{"compound": "interstitial O atom in the vicinity of the a-SiO2/a-InGaZnO4 interface", "system": "1.7 Å into the amorphous InGaZnO4 from interface 2, bonded to 1 O at charge +2, bonded to 1 Ga + 1 In + 1 Zn at charge -2", "method": "HSE", "remark": "one site in one model", "net spin moment (charge state -1) [μB]": 1, "length of the O atom's shortest bond, to Ga (charge state -1) [Å]": 1.964, "intrinsic atomic orbital (IAO) charge of the O atom (charge state -1) [e]": -0.62, "largest Hirshfeld spin of one atom, on O (charge state -1) [μB]": 0.70}
{"compound": "an O vacancy with added NH near the interface of amorphous Al2O3 on amorphous InGaZnO4", "system": "2.4 Å into the amorphous InGaZnO4 from interface 1", "method": "HSE", "remark": "one site in one model", "net spin moment (charge state +2) [μB]": 0.00}
{"compound": "W_S–V_S complex with both defects in the same S plane of free-standing monolayer 2H-WS2", "method": "HSE", "remark": "such sites, shapes and spins missed their lab check", "net spin moment (charge +1) [μB]": 1, "net spin moment (charge 0) [μB]": 0.0, "net spin moment (charge -1) [μB]": 1}
{"compound": "interstitial C near the interface of SiO2 on the polar faces of 4H-SiC", "system": "6.1 Å into the 4H-SiC from interface 2, the C face, (000-1), of 4H-SiC against SiO2, bonded to 1 C + 2 Si at charge +2, bonded to 4 Si at charge -2", "method": "HSE", "remark": "one site in one model; the defect moves or rebonds away from this site", "net spin moment (charge state -2) [μB]": 0.00, "length of the C atom's shortest bond, to Si (charge state -2) [Å]": 1.801, "intrinsic atomic orbital (IAO) charge of the C atom (charge state -2) [e]": -1.07}
{"compound": "oxygen vacancy near the a-Al2O3/a-InGa3Zn2O8 interface", "system": "6.3 Å into the amorphous InGa3Zn2O8 from interface 1, at a site bonded to 1 Ga + 2 In + 1 Zn", "method": "HSE", "remark": "one site in one model", "net spin moment (charge state 0) [μB]": 0.00, "shortest distance across the vacancy, Ga-Zn (charge state 0) [Å]": 2.56}
{"compound": "oxygen vacancy near the a-Al2O3/a-In3GaZn2O8 interface", "system": "1.2 Å into the amorphous Al2O3 from interface 1, at a site bonded to 3 Al", "method": "HSE", "remark": "one site in one model", "net spin moment (charge state +2) [μB]": 0.00, "shortest distance across the vacancy, Al-Al (charge state +2) [Å]": 4.20}
{"compound": "interstitial O atom in the vicinity of the a-Al2O3/a-InGaZn4O7 interface", "system": "2.5 Å into the amorphous InGaZn4O7 from interface 2, bonded to 3 In at charge 0, bonded to 3 In at charge -2", "method": "HSE", "remark": "one site in one model", "net spin moment (charge state -1) [μB]": 1, "length of the O atom's shortest bond, to In (charge state -1) [Å]": 2.07, "intrinsic atomic orbital (IAO) charge of the O atom (charge state -1) [e]": -0.84, "largest Hirshfeld spin of one atom, on O (charge state -1) [μB]": 0.48}
{"compound": "regular Si-Si bond near the interface of SiO2 on Si(001) under 1.5% biaxial compression", "system": "1.6 Å into the Si from interface 1, at a site bonded to 1 O + 3 Si", "method": "HSE", "remark": "one site in one model", "net spin moment (charge state 0) [μB]": 0.00, "shortest distance across the vacancy, Si-Si (charge state 0) [Å]": 2.33}
{"compound": "Sn on In's site in free-standing monolayer InSe", "method": "HSE", "remark": "such sites, shapes and spins missed their lab check", "net spin moment (charge +1) [μB]": 0.0, "distance from the Sn atom to its nearest neighbour, Se (charge +1) [Å]": 2.60, "Bader charge of the Sn atom (charge +1) [e]": 0.84, "net spin moment (charge 0) [μB]": 1, "distance from the Sn atom to its nearest neighbour, Se (charge 0) [Å]": 2.66, "Bader charge of the Sn atom (charge 0) [e]": 0.77}
{"compound": "an N dangling bond (backed by two Si) near the interface of Si3N4 on Si(001)", "system": "0.7 Å into the Si from interface 1", "method": "HSE", "remark": "one site in one model", "net spin moment (charge state +1) [μB]": 0.00, "length of the N atom's shortest bond, to Si (charge state +1) [Å]": 1.675, "intrinsic atomic orbital (IAO) charge of the N atom (charge state +1) [e]": -1.02}
{"compound": "V_O complex with 2 N replacing 2 neighboring O, near the a-HfO2/a-InGaZn4O7 interface", "system": "0.6 Å into the amorphous InGaZn4O7 from interface 1", "method": "HSE", "remark": "one site in one model", "net spin moment (charge state -2) [μB]": 0.00}
{"compound": "an O vacancy with added F near the interface of Si4O5N2 on Si(001)", "system": "0.3 Å into the amorphous Si4O5N2 from interface 1", "method": "HSE", "remark": "one site in one model; its depth differs with its charge", "net spin moment (charge state +1) [μB]": 0.00, "length of the F atom's shortest bond, to Si (charge state +1) [Å]": 1.667, "intrinsic atomic orbital (IAO) charge of the F atom (charge state +1) [e]": -0.48}
{"compound": "substitutional defect Rh_Pt in an unsupported 1T-PtSe2 sheet one monolayer thick", "method": "HSE", "remark": "such sites, shapes and spins missed their lab check", "net spin moment (charge +1) [μB]": 2, "net spin moment (charge 0) [μB]": 1, "distance from the Rh atom to its nearest neighbour, Se (charge 0) [Å]": 2.49, "Bader charge of the Rh atom (charge 0) [e]": 0.29, "net spin moment (charge -1) [μB]": 0.0, "distance from the Rh atom to its nearest neighbour, Se (charge -1) [Å]": 2.48}
{"compound": "Si dangling bond (backed by two Ge and one Si) with added H near the interface of HfO2/SiO2 on Si0.75Ge0.25(001) strained to Si", "system": "0.6 Å into the Si0.75Ge0.25 from interface 4, the lower (001) face of Si0.75Ge0.25 against SiO2", "method": "HSE", "remark": "one site in one model", "net spin moment (charge state 0) [μB]": 0.00}
{"compound": "substitutional Re on the Mo site with an adjacent H adatom in freestanding single-layer 2H-MoS2", "method": "HSE", "remark": "such sites, shapes and spins missed their lab check", "net spin moment (charge 0) [μB]": 0.0, "distance from the Re atom to its nearest neighbour, S (charge 0) [Å]": 2.31, "Bader charge of the Re atom (charge 0) [e]": 0.92, "distance from the H atom to its nearest neighbour, S (charge 0) [Å]": 1.38, "height of the H atom above the sheet's outer atomic plane (charge 0) [Å]": 1.12, "Bader charge of the H atom (charge 0) [e]": -0.03}
{"compound": "tellurium vacancy in free-standing single-layer 2H-WTe2", "method": "HSE", "remark": "such sites, shapes and spins missed their lab check", "net spin moment (charge +2) [μB]": 0.0, "net spin moment (charge 0) [μB]": 0.0, "net spin moment (charge -1) [μB]": 1}
{"compound": "interstitial H near the GeO2/Ge(001) interface", "system": "4.2 Å into the Ge from interface 1, bonded to 2 Ge at charge +1, bonded to 1 Ge at charge -1", "method": "HSE", "remark": "one site in one model; its rebonding leaves an atom further out short of a bond", "net spin moment (charge state -1) [μB]": 0.00, "length of the H atom's shortest bond, to Ge (charge state -1) [Å]": 1.616, "intrinsic atomic orbital (IAO) charge of the H atom (charge state -1) [e]": -0.15}
{"compound": "oxygen vacancy near the a-HfO2/a-InGa3Zn2O8 interface", "system": "4.1 Å into the amorphous InGa3Zn2O8 from interface 1, at a site bonded to 1 Ga + 2 In", "method": "HSE", "remark": "one site in one model", "net spin moment (charge state +1) [μB]": 1, "shortest distance across the vacancy, In-In (charge state +1) [Å]": 3.61, "largest Hirshfeld spin of one atom, on In (charge state +1) [μB]": 0.27}
{"compound": "an N vacancy near the interface of Si3N4 on the polar faces of GaN", "system": "4.0 Å into the amorphous Si3N4 from interface 2, the N face, (000-1), of GaN against Si3N4, at a site bonded to 3 Si", "method": "HSE", "remark": "one site in one model", "net spin moment (charge state +3) [μB]": 0.00, "shortest distance across the vacancy, Si-Si (charge state +3) [Å]": 2.96}
{"compound": "an O vacancy near the interface of SiO2 on Si3N4", "system": "4.1 Å into the amorphous SiO2 from interface 2, at a site bonded to 2 Si", "method": "HSE", "remark": "one site in one model", "net spin moment (charge state +1) [μB]": 1, "shortest distance across the vacancy, Si-Si (charge state +1) [Å]": 5.04, "largest Hirshfeld spin of one atom, on Si (charge state +1) [μB]": 0.71}
{"compound": "Si on an outer site of N in free-standing monolayer WSi2N4", "method": "HSE", "remark": "a carrier spreads over the cell; such sites, shapes and spins missed their lab check", "net spin moment (charge 0) [μB]": 1}
{"compound": "free-standing monolayer h-BN with a triangular nine-atom hole (six B and three N) whose 9 rim atoms each carry one H", "system": "in a periodic sheet of 96 atoms", "method": "r2SCAN+rVV10", "net spin moment [μB]": 0.00, "radius of the widest straight channel through the sheet (to the nuclei) [Å]": 2.01, "out-of-plane buckling [Å]": 2.07, "largest displacement of an atom as the defect relaxes [Å]": 2}
{"compound": "O vacancy with added H near the interface of SiO2 on the polar faces of GaN", "system": "0.7 Å into the amorphous SiO2 from interface 1, the Ga face, (0001), of GaN against SiO2", "method": "HSE", "remark": "one site in one model", "net spin moment (charge state 0) [μB]": 1, "length of the H atom's shortest bond, to Si (charge state 0) [Å]": 1.585, "intrinsic atomic orbital (IAO) charge of the H atom (charge state 0) [e]": -0.20, "largest Hirshfeld spin of one atom, on Ga (charge state 0) [μB]": 0.52}
{"compound": "O-deficient site (V_O) with added H close to the a-HfO2/a-InGaZnO4 interface", "system": "1.1 Å into the amorphous HfO2 from interface 1", "method": "HSE", "remark": "one site in one model", "net spin moment (charge state +1) [μB]": 0.00, "length of the H atom's shortest bond, to Hf (charge state +1) [Å]": 2.132, "intrinsic atomic orbital (IAO) charge of the H atom (charge state +1) [e]": -0.39}